Calculated properties

Ge(100)-(2×1) surface with every surface dimer terminated by one Br per atom, etch step (*Ge)2GeBr2 + Br(g) → (*Ge)GeBr3 + *Ge• (Br• breaking the Ge-Ge back bond; once the site has reacted with 1 Br2), simulation cell with a 1.28 nm² cross-section parallel to the surface
functional: HSE06-D3(BJ)//r2SCAN+rVV10 with a ωB97M-V cluster correction
remark: r2SCAN+rVV10 missed its lab check on barriers; includes the strain of a crowded layer; its electronic state is in doubt; one ligand starts as a bridge to another atom; other bonds change too; semilocal DFT tends to lower or remove radicals' barriers
activation energy from the adsorbed state: 0.68 eV
reverse reaction barrier with an intermediate as the initial state: 1.77 eV
effective activation energy Ea,eff (largest uphill climb from any state to a later one): 0.88 eV

α-cristobalite SiO2(101) with 4.9 single silanols per nm², band of the O-H stretch of OH bonded to Hf and Si (one mode per cell) at the reacting site before the step O-Hf(NEtMe)(OH)2* + H2O → O-Hf(OH)3* + HNEtMe (earlier: Hf(NEtMe)4 binds at O-H and loses NEtMe as HNEtMe, then H2O replaces the grafted group's NEtMe with OH, releasing HNEtMe (twice)), 1.6 nm² cell
functional: r2SCAN+rVV10
remark: not checked against measurements
IR intensity per cell with the field normal to the surface: 11 km/mol

In-Zn-O in the amorphous phase (In:Zn at. ratio 1:2), Zn atom (bonded to 4 O; 2.87 Å from the defect) at interstitial H (charge +1; as a hydroxyl; nearest metals Zn at 2.5 Å, Zn at 2.6 Å, Zn at 2.6 Å, Zn at 2.7 Å and Zn at 2.9 Å)
functional: r²SCAN
remark: such values missed their lab check; a learned potential made the glass
zinc-67 quadrupolar coupling C_Q: -20.3 MHz
EFG asymmetry parameter η: 0.32

HfN [Fm-3m], Os on Hf's site, rich limits set by the pure elements or spontaneous vacancies, ignoring other compounds
functional: optB86b-vdW on r2SCAN geometries
remark: not checked against measurements
Os impurity formation energy in the Hf-rich limit, referenced to bulk Os: 5.44 eV
Os impurity formation energy in the N-rich limit, referenced to bulk Os: 3.78 eV

MoH2(EtCp)2 adsorbed on Mo(110) precovered with 9.1 NH per nm², 1.75 nm² of surface per periodic cell
functional: RPBE//rev-vdW-DF2
remark: the same calculation in rev-vdW-DF2 missed its lab check on clean surfaces; the layer rearranges into a higher form than its reference, and a lower one may exist; an adsorbate's ring lies on the surface, and has nearly left its metal; it may split as it lands; the layer has a lower arrangement that the search missed
change in E_ads with respect to the pristine surface (positive = less strongly bound): 3.12 eV

Pt(111) surface, no adsorbates or surface termination groups, reaction Ni(CO)4 → Ni(CO)3* + CO* (dissociative adsorption), cell cross-section 1.07 nm² parallel to the surface
functional: RPBE//r2SCAN+rVV10
remark: r2SCAN+rVV10 missed its lab check on barriers; its electronic state is in doubt
activation energy from the adsorbed state: 0.03 eV
energy of the transition state above the separated reactants: -1.16 eV
reverse reaction barrier: 0.37 eV

HCOOH* + F* → HCOO* + HF* over Rh(111) at an F precoverage of 9.9 per nm², 1.01 nm² of surface per periodic cell
functional: r2SCAN+rVV10//rev-vdW-DF2
remark: the same calculation in rev-vdW-DF2 missed its lab check on clean surfaces' barriers; only an estimate, as no saddle converged; the slab's lower magnetic state isn't used; the clean surface's value is doubtful; it binds differently on the clean surface
change in transition-state energy from the clean surface, with both energies relative to the gas: 0.80 eV

near-interfacial O_i defect in an a-HfO2/a-InGaZn4O7 stack, d = 0.3 Å from interface 2 into the a-HfO2, bonded to 1 O (charge +2), bonded to 1 Hf, 1 In and 1 Zn (charge -2)
functional: HSE06
remark: one site in one model; a metastable level; includes a wider rearrangement of the stack; not converged with the cell's size; this method missed its lab check
(-1/-2) charge transition level above the a-InGaZn4O7 VBM: 1.77 eV
thermodynamic transition level (-1/-2), energy below the conduction band minimum of amorphous InGaZn4O7: 0.70 eV
(-1/-2) charge transition level above the a-HfO2 VBM: 1.78 eV
thermodynamic transition level (-1/-2), energy below the conduction band minimum of amorphous HfO2: 3.77 eV

monoclinic GaAl7N8 [Cm, No. 8], Re-on-Ga substitution, ordered alloy, elemental reference states for all atomic chemical potentials
functional: HSE06
remark: a hybrid suits this metal reservoir poorly; not checked against measurements
energy of formation for net charge 0 with the electron chemical potential at the VBM: 5.12 eV
energy of formation for net charge -1 with the electron chemical potential at the VBM: 9.34 eV
energy of formation for net charge -2 with the electron chemical potential at the VBM: 14.28 eV

otherwise H-covered InN(0001), reaction AlCH3(g) + NH2* → NH(AlH(CH3))* (insertion in a surface bond) at a surface In atom, H on three top atoms in four, a neighbouring In bears H, 1.30 nm² cell
functional: HSE06-D3(BJ)//r2SCAN+rVV10
remark: not checked against measurements; its electronic state is in doubt; the path was followed in a higher electronic state; the surface has already gained unpaired spins; the surface rearranged as it relaxed
ΔE_ads before reaction (negative if bound): -3.73 eV

C2H4/Si0.5Ge0.5(100)-p(2×2), bare surface, buckled dimers, coverage 0.82 × 10¹⁴ cm⁻², molecular state
functional: r2SCAN+rVV10
remark: one random arrangement of the alloy
shortest adsorbate–surface C–Ge distance: 2.02 angstrom
shortest adsorbate–surface C–Si distance: 1.94 angstrom
largest change in C-C bond length on adsorption: 0.223 angstrom
largest-magnitude change in C-H bond length on adsorption (signed): 0.009 angstrom

SiH3CH3* → SiH2CH3* + H* on NiSi(111), Ni/Si termination, 1.9 OCH(CH3)CH2NMe2 per nm² precoverage, 1.54 nm² cell, dmap: 1-dimethylamino-2-propoxide
functional: RPBE//rev-vdW-DF2
remark: not checked against measurements; an adsorbed state may be short-lived; the layer rearranges into a lower form than its reference; the layer has a lower arrangement that the search missed
energy of reaction with all species adsorbed separately: -1.27 eV